Calculated properties

## Mn5Fe2Pt3 (space group P4/mmm)
PET-OMat-S (machine-learned potential) results
remark: doubtful: it relaxed to a cell whose proportions differ from the given one's by over 8%
elastic constant C44: 96.49 GPa
Poisson's ratio (Hill average): 0.308
longitudinal speed of sound in a polycrystal: 4.001 km/s
transverse speed of sound in a polycrystal: 2.105 km/s
elastic Debye temperature: 293.3 K

## tetragonal ordered BaMg0.75Zn0.25 (space group P4/mmm)
PET-MAD-S 1.6 (machine-learned potential) results
elastic constant C44: 16.35 GPa
Poisson's ratio (Hill average): 0.230
longitudinal speed of sound in a polycrystal: 3.044 km/s
transverse speed of sound in a polycrystal: 1.803 km/s
elastic Debye temperature: 174.5 K

## cubic NaAc2FeS6 (space group Fm-3m)
DFT-PBEsol results
elastic constant C44: 2.96 GPa
largest spin moment on one atom: 1.874 μB
Poisson's ratio (Hill average): 0.437

## HfPdNiGa (space group F-43m), on the lattice of TiPdNiGa
DFT-PBEsol results
elastic constant C44: 39.11 GPa
largest spin moment on one atom: 0.000 μB
Poisson's ratio (Hill average): 0.448
longitudinal speed of sound in a polycrystal: 4.812 km/s
transverse speed of sound in a polycrystal: 1.476 km/s
elastic Debye temperature: 210.0 K

## rhombohedral CdInSbS (space group R3m)
MACE-MPA-0 (machine-learned potential) results
elastic constant C44: 14.52 GPa
Poisson's ratio (Hill average): 0.334
longitudinal speed of sound in a polycrystal: 3.575 km/s
transverse speed of sound in a polycrystal: 1.787 km/s
elastic Debye temperature: 189.5 K

## trigonal Ga3B3As4Sb2 (space group P3m1)
PET-OMAD-S (machine-learned potential) results
elastic constant C44: 44.11 GPa
Poisson's ratio (Hill average): 0.250
Vickers hardness (empirical estimate): 7.562 GPa
longitudinal speed of sound in a polycrystal: 5.187 km/s
transverse speed of sound in a polycrystal: 2.995 km/s
elastic Debye temperature: 368.1 K

## hexagonal Ti3Co2Cu3 (space group P-62m)
EAM (force field) results
elastic constant C44: 67.82 GPa
Poisson's ratio (Hill average): 0.357
longitudinal speed of sound in a polycrystal: 4.683 km/s
transverse speed of sound in a polycrystal: 2.206 km/s
elastic Debye temperature: 303.6 K

## MgHg2Be2S5 (space group I-4m2)
PET-OMat-S (machine-learned potential) results
elastic constant C44: 28.38 GPa
Poisson's ratio (Hill average): 0.323
longitudinal speed of sound in a polycrystal: 4.502 km/s
transverse speed of sound in a polycrystal: 2.300 km/s
elastic Debye temperature: 280.0 K

## tetragonal ordered Cs0.25Rb0.25K0.5CaP (space group I4mm)
SevenNet-l3i5 (machine-learned potential) results
elastic constant C44: 4.64 GPa
Poisson's ratio (Hill average): 0.318
longitudinal speed of sound in a polycrystal: 3.665 km/s
transverse speed of sound in a polycrystal: 1.894 km/s
elastic Debye temperature: 196.8 K

## Mg5Zn2Se3Te4 (space group R3m)
PET-OMAD-S (machine-learned potential) results
elastic constant C44: 11.11 GPa
Poisson's ratio (Hill average): 0.349
longitudinal speed of sound in a polycrystal: 3.836 km/s
transverse speed of sound in a polycrystal: 1.848 km/s
elastic Debye temperature: 202.0 K

## trigonal TiZr2S2Se4 (space group P3m1), at p = 0.5 GPa
rVV10 results
elastic constant C44: 12.74 GPa
Poisson's ratio (Hill average): 0.251

## NiCu5Al4 (space group P3m1)
SevenNet-l3i5 (machine-learned potential) results
elastic constant C44: 38.44 GPa
Poisson's ratio (Hill average): 0.369
longitudinal speed of sound in a polycrystal: 5.505 km/s
transverse speed of sound in a polycrystal: 2.505 km/s
elastic Debye temperature: 354.9 K

## tetragonal BaLa4Y4 (space group I4/mmm)
SevenNet-0 (machine-learned potential) results
elastic constant C44: 5.31 GPa
Poisson's ratio (Hill average): 0.406
longitudinal speed of sound in a polycrystal: 2.556 km/s
transverse speed of sound in a polycrystal: 1.015 km/s
elastic Debye temperature: 102.5 K

## tetragonal CrCo8 (space group I4/mmm)
SevenNet-0 (machine-learned potential) results
elastic constant C44: 85.26 GPa
Poisson's ratio (Hill average): 0.299
longitudinal speed of sound in a polycrystal: 4.690 km/s
transverse speed of sound in a polycrystal: 2.513 km/s
elastic Debye temperature: 379.5 K

## tetragonal Mg2ZrRu4Ge (space group P4/mmm)
MACE-MPA-0 (machine-learned potential) results
elastic constant C44: 56.72 GPa
Poisson's ratio (Hill average): 0.322
longitudinal speed of sound in a polycrystal: 5.421 km/s
transverse speed of sound in a polycrystal: 2.778 km/s
elastic Debye temperature: 370.8 K

## hexagonal Hf2ReCo3 (space group P63/mmc)
PET-OMat-S (machine-learned potential) results
elastic constant C44: 55.16 GPa
Poisson's ratio (Hill average): 0.338
longitudinal speed of sound in a polycrystal: 4.641 km/s
transverse speed of sound in a polycrystal: 2.297 km/s
elastic Debye temperature: 315.6 K